{"compound": "In-Ga-Zn oxide (amorphous, 1:3:2 metal atomic ratio)", "system": "O atom (neighbours Ga at 1.82 Å (which has 5 O), Zn at 1.91 Å (4 O), Zn at 2.07 Å (5 O)), melt-quench model no. 4, without defects", "method": "HSE06 ΔSCF on r2SCAN geometries", "remark": "not checked against measurements; a learned potential made the glass", "core-level O 1s binding-energy shift (relative to its element's mean in the defect-free film) [eV]": -0.88}
{"compound": "H out-diffusion at Al-terminated RuAl(100)", "system": "θ_H = 1.4 atoms/nm², lowest minimum 2.15–4.3 Å deep → lowest subsurface minimum ≤ 2.15 Å deep, tunneling excluded", "method": "rev-vdW-DF2 + harmonic transition-state theory", "remark": "not checked against measurements", "log10 of the rate constant in s⁻¹ (200 °C)": 11.1, "log10 of the rate constant in s⁻¹ (300 °C)": 11.5, "log10 of the rate constant in s⁻¹ (400 °C)": 11.8}
{"compound": "one Ru atom on free-standing monolayer h-BN with a single B vacancy", "system": "where it lands", "method": "r2SCAN+rVV10", "Bader charge of Ru [e]": 1.05, "Hirshfeld moment of Ru [μB]": 0.83, "net spin moment [μB]": 1, "shortest Ru-N distance [Å]": 1.90}
{"compound": "a free-standing (101) film of 8 cation layers cut from polar orthorhombic (Pca21) HfO2", "system": "polar axis c, with 1 × (O replaced by N on the positive face and H⁺ added on the negative face) per 36 Å² cell", "method": "r2SCAN+rVV10", "remark": "not checked against measurements", "polar displacement in the film's middle as a share of the bulk's (along the bulk's direction) [%]": 101, "polar displacement of the cations relative to the anions in the film's middle (in-plane magnitude) [Å]": 0.195, "polar displacement of the cations relative to the anions in the film's middle (toward the positive face) [Å]": 0.213}
{"compound": "gaseous AlHMe2", "system": "name: hydridodimethylaluminium (DMAH)", "method": "r2SCAN-D4//ωB97X-D3(BJ)", "adiabatic ionization energy [eV]": 8.99}
{"compound": "bulk crystalline La2O3", "space_group": "P-3m1", "system": "etch reaction 1/2 La2O3(s) + 3 CH3OH(g) → La(OCH3)3(g) + 1.5 H2O(g)", "method": "ωB97M-V//r2SCAN+rVV10", "remark": "only r2SCAN+rVV10 has a lab check's verdict", "overall reaction energy per atom removed [eV]": 2.49}
{"compound": "H-substituted O site in an a-SiO2 stack with Mo(110) electrodes on both sides and 1.8 more O per square nanometre", "system": "interface 1, a-SiO2 side, 9.2 Å from the electrode's surface plane, site bonded to 2 Si, 8.9×10¹³ /cm²", "method": "r²SCAN", "remark": "one site in one model; includes a wider rearrangement of the stack; not checked against measurements", "formation energy at the electrode's Fermi level (against H2 molecules and O2 molecules) [eV]": 6.42}
{"compound": "CrB-type niobium monoboride", "space_group": "Cmcm", "method": "r2SCAN+rVV10//rev-vdW-DF2", "remark": "not checked against measurements", "harmonic enthalpy of formation at 298 K [eV/atom]": -0.875}
{"compound": "dissociative attachment process e + SnCl2Br → Cl + SnClBr⁻ in the gas phase", "method": "PBE0-D3(BJ)//ωB97X-D3(BJ)", "remark": "not checked against measurements", "thermochemical threshold energy at 0 K [eV]": 0.29}
{"compound": "a-Al2O3 slab with 7.2 surface OH per nm²", "system": "reaction C2F3O2* + H2 → CF3COOH + H* at a full inhibitor layer of CF3COOH (bound by CF3COOH + OH* → C2O2F3* + H2O; 3.6 per nm²), in-plane cell area 1.11 nm²", "method": "r2SCAN+rVV10", "remark": "one patch of a glass that a learned potential made; the slab has a lower form", "Bader charge of the reacting Al atom at the transition state [e]": 2.58}
{"compound": "LuRhIn", "space_group": "Pnma", "system": "r2SCAN-relaxed structure, b < a < c", "method": "LAK + Boltzmann transport with a constant relaxation time", "remark": "the same calculation in r2SCAN missed its lab check on Hall coefficients for a constant mean free path; so anisotropic that a polycrystal's value can lie far from the mean", "ordinary weak-field Hall coefficient at 295 K (negative if electron-like) (field along a) [×10⁻¹⁰ m³/C]": 4.07, "ordinary weak-field Hall coefficient at 295 K (negative if electron-like) (field along b) [×10⁻¹⁰ m³/C]": 5.91, "ordinary weak-field Hall coefficient at 295 K (negative if electron-like) (field along c) [×10⁻¹⁰ m³/C]": 3.48, "ordinary weak-field Hall coefficient at 295 K (negative if electron-like) (averaged over directions) [×10⁻¹⁰ m³/C]": 4.49}
{"compound": "polar o-ZrO2 co-doped on the cation sublattice with Gd (3.12%) and Ta (3.12%)", "system": "no applied stress, one SQS realization with cell contents Zr30GdTaO64", "method": "r2SCAN+rVV10", "remark": "not checked against measurements", "mean optical permittivity": 5.06}
{"compound": "second transition state in the aqueous oxidation of the Si-Si bond of Si(SiH3)F2-SiH3 (a cluster model of silicon) by H2O2 with F⁻", "system": "3 further explicit waters, etchant at 1 mol/L, its parts already together, multistep oxidation; at this point: Si-O forms, Si-Si breaks, O-O breaks and 3 H transfers", "method": "B3LYP-D4/C-PCM", "Si-Si distance (bond to the leaving group) [Å]": 2.480, "magnitude of the imaginary frequency [cm-1]": 375}
{"compound": "the gas-phase dissociative electron attachment e⁻ + GaEtCl → GaCl + C2H5⁻", "method": "B2GP-PLYP-D3(BJ)//ωB97X-D3(BJ)", "remark": "not checked against measurements", "thermochemical threshold energy at 0 K [eV]": 1.02}
{"compound": "reaction Ni(acac)* → Ni(CH3C(O)CC(CH3)O)* + H* on Al/Ni-terminated NiAl(110)", "system": "acac: acetylacetonate", "method": "harmonic transition-state theory on r2SCAN+rVV10//rev-vdW-DF2", "remark": "the same calculation in rev-vdW-DF2 missed its lab check on barriers; the barrier may be too low, as DFT didn't follow the whole path", "log10 of the forward rate constant in s⁻¹ (200 °C)": 1.3, "log10 of the forward rate constant in s⁻¹ (300 °C)": 3.4, "log10 of the forward rate constant in s⁻¹ (400 °C)": 4.9, "log10 of the backward rate constant in s⁻¹ (300 °C, per site at unit coverages)": 3.8}
{"compound": "4H-silicon carbide", "system": "complex formed by O in an interstitial position and O in an interstitial position (O(i)–O(i)), 4H host, defect with charge -2 and Cs point-group symmetry", "method": "RPBE at r2SCAN's lattice", "bond length O-C (at the defect) [Å]": 1.443, "mean distance from O to 2 Si neighbours (for the defect's O nearest to Si) [Å]": 1.791}